Calculated properties

We ran r2SCAN on AlSb (F-43m) with Si replacing 3.12% of the Sb atoms (5.4×10²⁰ cm⁻³) (neutral dopants in a periodic supercell, undoped r2SCAN+rVV10 lattice parameters) (remark: not checked against measurements) and found that its spin-orbit correction to the Fermi level's depth below the valence band maximum of the undoped host with rigid bands at the same hole density is 0.132 eV.
We ran BEEF-vdW on rev-vdW-DF2 geometries on an ordered monolayer of the amine C8H19N (R-NH2 → RNH2*, R = octyl) on bare CoSi2(111), ending in a Si-Co-Si trilayer (4.1 molecules/nm², 2 per cell) (remark: not checked against measurements) and found that its φ (uncoated substrate) is 5.37 eV.
When an O vacancy with added 2 H near the interface of amorphous HfO2 on amorphous InGa3Zn2O8 (0.7 Å into the amorphous InGa3Zn2O8 from interface 1) is calculated with HISS (remark: one site in one model; shallow levels aren't counted; the passivant doesn't stay bonded at the defect; includes a wider rearrangement of the stack), the lowest-formation-energy charge state with the Fermi level at the valence band edge of amorphous InGa$_{3}$Zn$_{2}$O$_{8}$ is 4 e and the stable defect charge for the Fermi level at the bottom of the conduction band of amorphous InGa$_{3}$Zn$_{2}$O$_{8}$ is 2 e.
We ran HSE06 on a C vacancy near the SiO$_{2}$/4H-SiC interface on the polar faces (model 3) (SiC side of interface 1 between Si-face 4H-SiC(0001) and SiO$_{2}$, depth 6.4 Å, site with bonds to 4 Si) (remark: one site in one model) and found that its spin-only total magnetic moment of the supercell, charge state -2 is 0.00 μ_B and its minimum Si–Si distance across the vacancy (q = -2) is 2.45 angstrom.
When the complex formed by F substituting for C and Sc substituting for Si in 4H-carborundum (4H polytype, charge -1, spin 1/2, on the hexagonal site of Si and the quasi-cubic site of C, about Cs symmetry, nucleus: Si with 4 C at 1.84 to 1.89 Å, 5.16 Å from the atom with the most spin, mean of 2 alike) is calculated with r2SCAN on HSE06 geometries (remark: the isotropic part lacks core polarization), the A$_{iso}$(²⁹Si) is -9.81 MHz and the axial spin-dipolar term b of the ²⁹Si A-tensor (A∥ = a$_{iso}$ + 2b) is -1.07 MHz.
When Li at an interstitial site in monoclinic Al$_{7}$BN$_{8}$ (Cm) (alloy with ordered site occupancies) is calculated with DD-RSH-CAM (remark: a lower state may be missing; the carriers may be the host's own; this method missed its lab check), the (+/0) defect level above the top of the valence band is 4.49 eV and the (+/0) defect level below the bottom of the conduction band is 1.40 eV.
We ran r2SCAN + T-matrix and Boltzmann transport on Mg substituting for Zn in zinc-blende ZnTe (N$_{defect}$ = 1E+20 cm-3, zero defect charge) (remark: this method missed its lab check; the change in the bonds probably reaches beyond the atoms calculated) and found that its phonon thermal conductivity at 300 K with the defect's mass mismatch but unchanged force constants is 17.1 W/mK and its lattice thermal conductivity at 300 K with defect scattering from force-constant changes only is 16.5 W/mK.
We ran a collision-limit estimate on r2SCAN-D4//PBE0-D3(BJ) on the gas-phase reaction Ni(CO)3(PH3) → Ni(CO)2(PH3) + CO (remark: not checked against measurements) and found that its upper-limit estimate of log10(k$_{∞}$ / s⁻¹) at T = 200 °C is 1.9.
When the reaction Ge-Se + HF → Ge-F + H-Se of one molecule with one Ge-Se bond in GeSe in non-crystalline form (for the bond with the lowest-energy transition state found) is calculated with rev-vdW-DF2 on r2SCAN+rVV10 geometries (remark: barely checked against measurements; a learned potential made the glass; probably about 0.2 eV too low, to judge by coupled cluster on molecules; the attacked bond doesn't fully break), the activation barrier ΔE‡ referenced to the molecule's most stable precursor state at the bond is 0.37 eV.
We ran r2SCAN+rVV10 on a free-standing (101) slab of tetragonal (P42/nmc) HfO$_{2}$ with 6 cation layers (indexed on a 3.6 × 3.6 × 5.2 Å cell, with 2 H2O taken up on each face, doped with 1 Al for Hf and 1 interstitial H per 45 Å² cell, dopants in the outermost cation layer at the face with the lower vacuum level before doping) (remark: not checked against measurements; the doped film is only metastable; sensitive to the arrangement of H) and found that its ΔE$_{vac}$(doped) − ΔE$_{vac}$(undoped), both taken as the originally higher-E$_{vac}$ face minus the originally lower one is 0.26 eV.
When Mn segregant at the N-terminated Ir(111)/WC-type TaN(0001) coincidence interface (one impurity atom per 1.02 nm², near-coincidence match of 16:13 surface cells, in-plane rotation 13.9°, misfit accommodated by straining TaN 2.7% and 2.7%) is calculated with r2SCAN (remark: this method missed its lab check; an idealized interface, with no sites tried inside the TaN; the fracture surfaces are metastable), the Rice-Wang strengthening energy per solute atom (positive = strengthening, negative = embrittling), solute remaining on the TaN surface is 0.39 eV and the change in interfacial work of separation ΔW$_{sep}$ per area, solute on the TaN side after fracture is 0.06 J m-2.
When platinum impurity atoms dissolved in orthorhombic titanium monosilicide (Pnma) (Δμ$_{i}$ ≤ 0 and vacancy E$_{f}$ ≥ 0 as the only bounds on the rich limits, no limits from other compounds) is calculated with RPBE on r2SCAN geometries (remark: the same calculation in r2SCAN missed its lab check; this route is in doubt), the activation energy for Si-vacancy-mediated diffusion at equilibrium under Ti-rich conditions, referenced to the most stable site is 3.76 eV and the activation energy for Si-vacancy-mediated diffusion at equilibrium under Si-rich conditions, referenced to the most stable site is 5.28 eV.
We ran rev-vdW-DF2//r2SCAN+rVV10 on the removal of one surface atom as WOF4(g) on W(110) with 21.2 F atoms per nm² coadsorbed with a pre-existing (2×1) half monolayer of O in three-fold hollow sites (simulation cell with a 1.13 nm² cross-section parallel to the surface) (remark: not checked against measurements; a rebuilt layer, which a real surface needn't reach; an upper bound) and found that its lowest removal energy found among the sites, with any ligands supplied by the surface is 0.36 eV.
We ran RPBE//r2SCAN+rVV10 on the reaction W(CO)6 → W(CO)5* + CO* (dissociative adsorption) on clean Nb(110) (cell cross-section 1.23 nm² parallel to the surface) (remark: r2SCAN+rVV10 missed its lab check on barriers; a higher saddle may lie on the way; a lower path may exist; the saddle covers only a later part of the step; the saddle may be that of another motion) and found that its E$_{a}$ (relative to the adsorbed state) is 1.17 eV and its TS energy vs. separated reactants is -2.79 eV.
When HCHO adsorbed on the Mo(110) surface precovered with 6.2 × 10^14 Br atoms/cm² (1.12 nm² of surface per periodic cell) is calculated with r2SCAN+rVV10//rev-vdW-DF2 (remark: the same calculation in rev-vdW-DF2 missed its lab check on clean surfaces), the adsorption energy E$_{ads}$ (negative = bound) is -1.97 eV and the shift in adsorption energy vs. the clean surface (positive if weaker) is 0.71 eV.
When an ordered monolayer of the amine C6H7N (R-NH2 → RNH2*, R = phenyl) on clean Ir(111) (5.24 molecules/nm², 2 per cell) is calculated with BEEF-vdW on rev-vdW-DF2 geometries (remark: not checked against measurements; a thicker slab probably binds a little more strongly; not every molecule is bonded to the surface), the energy change per molecule on reaction of the gas with the uncoated surface (negative if energy is released) is -0.70 eV.
When the reaction Ni(EtCp)2(g) + 5 chd(g) → Ni(s) + 2 EtCpH(g) + 5 C6H6(g) + 4 H2(g) (EtCpH: 1-ethylcyclopentadiene, chd: 1,3-cyclohexadiene) is calculated with RPBE//rev-vdW-DF2 (remark: this method missed its lab check, putting depositions too far uphill), the ZPE-uncorrected reaction energy (electronic energies only) is -2.42 eV, the reaction free energy at 200 °C with each gas at 1 bar is -6.09 eV, the reaction free energy at 300 °C with each gas at 1 bar is -6.67 eV and the reaction free energy at 400 °C with each gas at 1 bar is -7.27 eV.
When an O atom (bonded to 2 In and 2 Zn; 2.97 Å from the defect) at an O vacancy holding one H (charge -1; as H on metal; the missing O was bonded to 1 In and 2 Zn; nearest metals Zn at 1.9 Å, Zn at 2.0 Å, In at 2.4 Å, In at 2.7 Å and Zn at 2.8 Å) in a-In–Ga–Zn–O with cation ratio In:Ga:Zn = 5:1:6 is calculated with r2SCAN (remark: such values missed their lab check; a learned potential made the glass; metals trap two of the electrons, and in HSE06 such forms are almost never as stable as charge +1; the sign means little, as η is near 1), the ¹⁷O quadrupolar coupling constant C_Q is 2.73 MHz and the asymmetry parameter η of the electric field gradient tensor is 0.91.
We ran LAK on r2SCAN geometries on an O atom (bonded to 3 Ga; 3.60 Å from the defect) at interstitial H (charge +1; as a hydroxyl; nearest metals Ga at 2.5 Å, Ga at 2.6 Å, Ga at 2.6 Å, Zn at 2.7 Å and In at 2.8 Å) in a-In–Ga–Zn–O with cation ratio In:Ga:Zn = 2:3:1 (remark: such values missed their lab check; a learned potential made the glass) and found that its ¹⁷O quadrupolar coupling constant C_Q is 4.05 MHz.
When Ag substituting for Ti in tetragonal strontium titanium trioxide (charge 0, spin 1/2, about C1 symmetry, nucleus: O with 1 Ag at 1.97 Å, 1 Ti at 2.03 Å and 3 Sr at 2.60 to 2.77 Å, 1.97 Å from the atom with the most spin) is calculated with DD-PBE0 on HSE06 geometries (remark: this charge is never the stable one; some of the distortion may be the host's own), the a$_{iso}$(¹⁷O) is -14.6 MHz, the anisotropic part b of the ¹⁷O hyperfine interaction (A∥ = a$_{iso}$ + 2b) is -7.36 MHz, the ¹⁷O NQCC is -9.34 MHz and the atomic spin population (Voronoi partitioning) is 0.040 electrons.
We ran r2SCAN+rVV10 on the band of the bend of OH bonded to Si (mixed with the Si-O stretch of OH bonded to Si; motion of the slab's own bonds; the 3rd highest in wavenumber of 3 such; 3 modes per cell) at the reacting site after the step O-H* + RuCpEt(CO)2 → O-Ru(C5H5)(CO)2* + C2H6 on Q³ α-cristobalite SiO$_{2}$(101) surface (4.9 SiOH nm⁻²) (cell covering 1.6 square nanometres) (remark: such values missed their lab check in r2SCAN+rVV10; the product may have lower forms) and found that its harmonic wave number of the lowest-energy mode in the band is 869 cm-1 and its highest harmonic frequency in the band is 901 cm-1.
We ran r2SCAN ΔSCF on an O atom (bonded to 3 Hf at 1.99 to 2.04 Å; 2.5 Å from the defect's centre; 4.7 Å into the amorphous HfO2 from the electrode's outer plane) at an O vacancy (3.8 Å into the amorphous HfO2 from the electrode's outer plane) in a stack of Ti$_{3}$AlC(001)–amorphous HfO$_{2}$–Ti$_{3}$AlC(001) junction (remark: atoms' shifts narrowly missed their lab check; one small model of the interface; the stack's own moments are left out) and found that its XPS binding-energy shift of O 1s from the same atom's defect-free value is -0.17 eV.
When the reaction NH3(g) → NH2* + H* (dissociative adsorption; NH2 goes to the In atom and H to the As atom) at two bonded surface atoms (bare In and bare As) on clean InAs (110) facet (cell cross-section 1.57 nm² parallel to the surface) is calculated with RPBE//r2SCAN+rVV10 (remark: r2SCAN+rVV10 missed its lab check on barriers), the E$_{a}$ (relative to the adsorbed state) is 2.03 eV, the TS energy vs. separated reactants is 1.41 eV and the energy barrier of the reverse step is 0.41 eV.
We ran LAK on r2SCAN geometries on an In atom (bonded to 4 O at 2.00 to 2.13 Å) in amorphous indium-zinc oxide (5:1 In:Zn) (melt-quench model no. 4, without defects) (remark: such values missed their lab check, which had only other elements; a learned potential made the glass; the sign means little, as η is near 1) and found that its C_Q(¹¹⁵In) is -201 MHz.
We ran HSE06 on r2SCAN geometries on a Ga atom (bonded to 4 O; 3.94 Å from the defect) at an O vacancy with one H 3.5 Å away (charge -1; as H on metal; the missing O was bonded to 1 In and 2 Ga; the metals nearest to the vacant site are In at 1.5 Å, Ga at 1.7 Å, In at 2.6 Å, Ga at 2.9 Å and Ga at 3.2 Å) in a-In–Ga–Zn–O with cation ratio In:Ga:Zn = 1:2:1 (remark: such values missed their lab check; a learned potential made the glass; metals trap two of the electrons, and in HSE06 such forms are almost never as stable as charge +1) and found that its C_Q (e²qQ/h) of ⁷¹Ga is 22.7 MHz.
When H$_{2}$ adsorbed on Al-terminated D023-ZrAl$_{3}$(110) is calculated with RPBE//rev-vdW-DF2 (remark: the same calculation in rev-vdW-DF2 missed its lab check), the adsorption energy E$_{ads}$ (negative = bound) is 0.01 eV.
When interstitial Mo in alpha-Al2O3 (R-3c) (charge +2, spin 1, about S6 symmetry, nucleus: Al with 6 O at 1.79 to 2.13 Å, 2.3 Å from the atom with the most spin, mean of 2 alike) is calculated with r2SCAN on HSE06 geometries (remark: the isotropic part lacks core polarization), the ²⁷Al isotropic hyperfine coupling constant is -24.5 MHz and the ²⁷Al dipolar hyperfine coupling b (A$_{∥}$ = a$_{iso}$ + 2b) is 0.28 MHz.
When an O atom (bonded to 1 Si at 1.59 Å and 1 Hf at 2.02 Å with an angle of 160°; 5.0 Å from the defect's centre; 0.2 Å into the amorphous SiO2 from the interface) at interstitial O (charge -2; 1.4 Å into the amorphous SiO2 from the interface) in a stack of a-HfO$_{2}$/a-SiO$_{2}$ stack is calculated with r2SCAN ΔSCF on HSE06 geometries (remark: atoms' shifts narrowly missed their lab check; one small model of the interface; includes a wider rearrangement of the stack; a lower structure may be missing), the XPS binding-energy shift of O 1s from the same atom's defect-free value is -0.38 eV.
We ran PBEsol on the band of the symmetric C-H stretch of CH2 bonded to C and N (one mode per cell) at the reacting site after the step Si-H* + Hf(NEtMe)4 → Si-Hf(NEtMe)3* + HNEtMe on Si0.5Ge0.5(100)-(2×1), with one H on each dimer atom (1.2 nm² cell) (remark: not checked against measurements; one random arrangement of the alloy; the product may have lower forms; rough, from few k-points) and found that its IR intensity per cell summed over both in-plane directions is 31 km/mol.
When the complex formed by H at an interstitial site and H at an interstitial site in fluorite calcium difluoride (charge 0, D3d symmetry, atom: the other of the defect's two H, with 1 H and 3 Ca as neighbours) is calculated with r2SCAN, the highest single-atom vibrational wavenumber with all other atoms frozen is 3243 cm-1, the second-highest vibrational wavenumber from the single-atom partial Hessian (all other atoms frozen) is 584 cm-1 and the ν̃_E (softest axis, all other atoms fixed) is 569 cm-1.
We ran r2SCAN+rVV10 on polar orthorhombic (Pca21) Hf0.5Zr0.5O2 with Pr on 12.5% of the cation sites and compensating vacancies on 3.12% of the O sites (stress-free, one quasi-random Hf14Zr14Pr4O62 cell, single domain, axis 1 the long one and 3 along the polarization as counted from fluorite) and found that its clamped-ion piezoelectric coefficient e33 is 0.51 C/m2, its e33^int is -1.60 C/m2 and its elastic stiffness coefficient C33, clamped-ion contribution is 410 GPa.
We ran LAK on r2SCAN geometries on a Ga atom (bonded to 5 O at 1.86 to 2.00 Å) in a-In–Ga–Zn–O with cation ratio In:Ga:Zn = 1:3:2 (melt-quench model no. 6, without defects) (remark: such values missed their lab check; a learned potential made the glass) and found that its C_Q (e²qQ/h) of ⁷¹Ga is -12.7 MHz.